Calculated properties

Q: What does r2SCAN+rVV10 give for the reaction O-H* + ZrI4 → O-ZrI3* + HI (first ligand exchange) on hydroxylated m-HfO2(-111) slab carrying 2.3 terminal OH and 2.3 bridging OH groups per square nanometre (periodic cell with a 1.31 nm² cross section) (remark: other bonds change too)?
A: The zero-point correction to the activation barrier (from the start of the path) is -0.01 eV, the zero-point correction to the transition-state energy (relative to the separated reactants) is 0.02 eV and the zero-point correction to the reaction energy (from the separated reactants to the separated products) is -0.12 eV.

Task: estimate the r2SCAN+rVV10 result for the reaction N2H4(g) + CH3* → N2H3* + CH4(g) (exchange with a surface group; the molecule's H atom bonds to the surface group's C atom, and the rest of the molecule stays on the surface) at a surface In atom on H-passivated InN(0001), except at the reaction site (3/4 ML H, with an H-terminated In neighbour, 1.30 nm² supercell).
Answer: zero-point correction to the activation barrier (from the adsorbed state) -0.17 eV, zero-point correction to the transition-state energy (relative to the separated reactants) -0.08 eV and zero-point correction to the adsorption energy before reaction 0.09 eV

Q: What does r2SCAN+rVV10 give for the reaction C2H5* + H* → C2H6(g) (recombinative desorption) at two top atoms that face each other across a trough (Al-C2H5 and N-H) on (10-10) surface of AlN, otherwise clean (periodic cell with a 1.23 nm² cross section) (remark: the saddle covers only part of the step)?
A: The zero-point correction to the activation barrier (from the start of the path) is -0.10 eV.

Task: estimate the r2SCAN+rVV10 result for the reaction O-GaEt2* + O3 → O-GaEt(CH2CH2-OOOH)* (oxidant's insertion; following O-H* + GaEt3 → O-GaEt2* + C2H6; the grafted Ga is bonded to one O and one OH of the surface) on hydroxylated β-Ga2O3(010), with 5.8 terminal OH and 5.8 bridging OH per nm² (1.37 nm² cell) (remark: an electron probably moves on adsorption; the surface has already gained unpaired spins).
Answer: zero-point correction to the activation barrier (from the adsorbed state) -0.15 eV and zero-point correction to the adsorption energy before reaction 0.05 eV

Q: What does r2SCAN+rVV10 give for the reaction Cu(acac)2 → Cu(acac)* + acac* (dissociative adsorption) on uncovered Co(0001) surface (0.84 nm² slab cell) (remark: crowded by its periodic images; the saddle covers only a later part of the step)?
A: The zero-point correction to the activation barrier (from the adsorbed state) is -0.08 eV and the zero-point correction to the transition-state energy (relative to the separated reactants) is -0.13 eV.

Task: estimate the r2SCAN+rVV10 result for the reaction PH3(g) → PH2* + H* (dissociative adsorption; PH2 goes to the B atom and H to the Ge atom) at the two atoms of one dimer (bare Ge and bare B) on clean Ge(001) 2×1 (2.56 nm² slab cell).
Answer: zero-point correction to the activation barrier (from the adsorbed state) -0.15 eV, zero-point correction to the transition-state energy (relative to the separated reactants) -0.02 eV, zero-point correction to the adsorption energy before reaction 0.13 eV and zero-point correction to the reaction energy (from the separated reactants to the product) 0.05 eV

Q: What does r2SCAN+rVV10 give for the reaction NH3(g) → NH2* + H* (dissociative adsorption) at the two atoms of the upper terrace's last dimer (bare Si and bare Si) on clean Si(001)-(2×1) surface with rebonded SB step edges (4.73 nm² slab cell) (remark: the steps were kept buckled, though a level form with spins is lower in some methods)?
A: The zero-point correction to the activation barrier (from the adsorbed state) is -0.20 eV, the zero-point correction to the transition-state energy (relative to the separated reactants) is -0.06 eV, the zero-point correction to the adsorption energy before reaction is 0.14 eV and the zero-point correction to the reaction energy (from the separated reactants to the product) is -0.01 eV.

Task: estimate the r2SCAN+rVV10 result for the reaction O-H* + Co(iPr-amd)2 → O-Co(iPr-amd)* + HiPr-amd (first ligand exchange; iPr-amd = N,N'-diisopropylacetamidinato) on α-cristobalite SiO2(101) with 4.9 single silanols per nm² (1.63 nm² cell) (remark: its electronic state is in doubt).
Answer: zero-point correction to the activation barrier (from the adsorbed state) -0.06 eV and zero-point correction to the adsorption energy before reaction 0.04 eV

Task: estimate the r2SCAN+rVV10 result for the etch step *RuCl3 + *Cl → RuCl4(g) (the Ru is an adatom, and takes Cl from the terrace) on Ru(10-10) at a terrace loading of 6.5 Cl/nm² (lateral cell area of 0.92 nm²) (remark: its electronic state is in doubt; r2SCAN+rVV10's magnetism here may be an artefact).
Answer: zero-point correction to the activation barrier -0.01 eV

Task: estimate the r2SCAN+rVV10 result for the etch step (*N)2(*NH)Si(OH) + H2O(g) + NH3(g) → (*N)(*NH)Si(OH)2 + *NH + NH3(g) (H2O breaking the Si-N back bond (to *N), with NH3 as the proton's relay) on β-Si3N4(0001) with surface group densities of 6.0 nm⁻² for NH2 and 6.0 nm⁻² for NH (periodic slab with a lateral area of 1.50 nm²).
Answer: zero-point correction to the activation barrier (from the adsorbed state) 0.01 eV, zero-point correction to the transition-state energy (relative to the separated reactants) 0.17 eV, zero-point correction to the co-adsorption energy of both molecules before reaction 0.16 eV and zero-point correction to the reaction energy (from the separated reactants to the separated products) 0.12 eV

Q: What does r2SCAN+rVV10 give for the reaction O2 → O* + O* (dissociative adsorption) on bare Cu(111) (0.88 nm² cell)?
A: The zero-point correction to the activation barrier (from the adsorbed state) is -0.04 eV, the zero-point correction to the transition-state energy (relative to the separated reactants) is 0.00 eV, the zero-point correction to the adsorption energy before reaction is 0.03 eV and the zero-point correction to the reaction energy (from the separated reactants to the product) is 0.05 eV.

Task: estimate the r2SCAN+rVV10 result for the etch step *AuF + *F → AuF2(g) (the Au is an adatom, and takes F from the terrace) on Au(111) at a terrace loading of 3.4 F/nm² (lateral cell area of 1.16 nm²).
Answer: zero-point correction to the activation barrier (from an intermediate) -0.01 eV

Q: What does r2SCAN+rVV10 give for the etch step H2O2(g) → H2O (near the surface, with no covalent bond to it) + O (on a further C and a further H), with the surface's C-H parted (the first reaction of H2O2 near the C-C back bond of (*C)2(*CH)CH) on diamond(100)-(2×1), with one H on each dimer atom (1.01 nm² cell) (remark: its electronic state is in doubt)?
A: The zero-point correction to the activation barrier (from the adsorbed state) is -0.10 eV and the zero-point correction to the transition-state energy (relative to the separated reactants) is -0.07 eV.

Task: estimate the r2SCAN+rVV10 result for the reaction TaCl5 → TaCl4* + Cl* (dissociative adsorption) on bare Pt(111) (1.07 nm² cell) (remark: its electronic state is in doubt).
Answer: zero-point correction to the activation barrier (from the adsorbed state) -0.02 eV, zero-point correction to the transition-state energy (relative to the separated reactants) 0.00 eV, zero-point correction to the adsorption energy before reaction 0.02 eV and zero-point correction to the reaction energy (from the separated reactants to the product) 0.00 eV

Task: estimate the r2SCAN+rVV10 result for the reaction Zn(CH3)2(g) → ZnCH3* + CH3* (dissociative adsorption; ZnCH3 goes to the P atom and CH3 to the In atom) at two top atoms that face each other across a trough (bare In and bare P) on clean (110) face of InP (1.47 nm² slab cell).
Answer: zero-point correction to the activation barrier (from the adsorbed state) 0.00 eV, zero-point correction to the transition-state energy (relative to the separated reactants) 0.01 eV, zero-point correction to the adsorption energy before reaction 0.01 eV and zero-point correction to the reaction energy (from the separated reactants to the product) 0.04 eV

Q: What does r2SCAN+rVV10 give for the reaction O-H* + ZnEt2 → O-ZnEt* + C2H6 (first ligand exchange) on TiN(111), with a full layer of O in the places of the next N, and H on one O in three (0.93 nm² cell)?
A: The zero-point correction to the activation barrier (from the adsorbed state) is -0.12 eV, the zero-point correction to the transition-state energy (relative to the separated reactants) is -0.11 eV, the zero-point correction to the adsorption energy before reaction is 0.01 eV and the zero-point correction to the reaction energy (from the separated reactants to the separated products) is -0.02 eV.

Q: What does r2SCAN+rVV10 give for the reaction H* + H* → H2(g) (recombinative desorption) at two neighbouring top atoms (Ga-H and Ga-H) on H-passivated In0.25Ga0.75N(0001) (H-covered to 0.75 monolayer, 1.11 nm² periodic surface cell) (remark: one random arrangement of the alloy)?
A: The zero-point correction to the activation barrier is -0.09 eV and the zero-point correction to the reaction energy (to the separated products) is -0.15 eV.

Q: What does r2SCAN+rVV10 give for the etch step (*Ge)GeHF2 → *GeF + GeHF(g) (GeHF leaving) on slab of Ge(111) whose top-layer atoms are each capped with one H (periodic slab with a lateral area of 1.25 nm²) (remark: the saddle covers only part of the step)?
A: The zero-point correction to the activation barrier is -0.05 eV.

Q: What does r2SCAN+rVV10 give for the reaction H* + H* → H2(g) (recombinative desorption) at two bonded surface atoms (Ga-H and As-H) on otherwise clean GaAs(110), strained by +3.0% in its plane (1.44 nm² cell)?
A: The zero-point correction to the activation barrier is -0.08 eV and the zero-point correction to the reaction energy (to the separated products) is -0.12 eV.

Q: What does r2SCAN+rVV10 give for the reaction O-Ta(NMe2)4* + H2O → O-Ta(NMe2)3(OH)* + HNMe2 (co-reactant's ligand exchange; following O-H* + Ta(NMe2)5 → O-Ta(NMe2)4* + HNMe2; the grafted Ta is bonded to one O and one OH of the surface) on a-Ta2O5 surface, OH coverage 4.7 nm⁻² (1.27 nm² slab cell) (remark: one patch of a glass that a learned potential made)?
A: The zero-point correction to the activation barrier (from the adsorbed state) is -0.05 eV, the zero-point correction to the transition-state energy (relative to the separated reactants) is 0.05 eV, the zero-point correction to the adsorption energy before reaction is 0.10 eV and the zero-point correction to the reaction energy (from the separated reactants to the separated products) is 0.03 eV.

Task: estimate the r2SCAN+rVV10 result for the reaction WCl5 → WCl4* + Cl* (dissociative adsorption) on uncovered Al(111) surface (1.10 nm² slab cell).
Answer: zero-point correction to the activation barrier (from the adsorbed state) -0.01 eV, zero-point correction to the transition-state energy (relative to the separated reactants) 0.01 eV, zero-point correction to the adsorption energy before reaction 0.02 eV and zero-point correction to the reaction energy (from the separated reactants to the product) 0.01 eV

Q: What does r2SCAN+rVV10 give for the reaction TiCl4 → TiCl3* + Cl* (dissociative adsorption) on bare Cu2O(111) (1.24 nm² cell) (remark: other bonds change too)?
A: The zero-point correction to the activation barrier (from the adsorbed state) is -0.02 eV, the zero-point correction to the transition-state energy (relative to the separated reactants) is -0.01 eV and the zero-point correction to the reaction energy (from the separated reactants to the product) is -0.01 eV.

Q: What does r2SCAN+rVV10 give for the reaction SiCl3* → SiCl2* + Cl* (further dissociation; following Si2Cl6 → SiCl3* + SiCl3*; the grafted Si is bonded to one O of the surface; SiCl3 = trichlorosilyl) on pristine wurtzite ZnO(10-10) (1.34 nm² slab cell)?
A: The zero-point correction to the activation barrier is -0.02 eV and the zero-point correction to the reaction energy is -0.01 eV.

Q: What does r2SCAN+rVV10 give for the reaction O-H* + TiCl4 → O-TiCl3* + HCl (first ligand exchange) on bixbyite Y2O3(111) with a bridging hydroxyl coverage of 3.1 OH/nm² (1.94 nm² slab cell)?
A: The zero-point correction to the activation barrier (from the adsorbed state) is -0.12 eV, the zero-point correction to the transition-state energy (relative to the separated reactants) is -0.08 eV and the zero-point correction to the adsorption energy before reaction is 0.05 eV.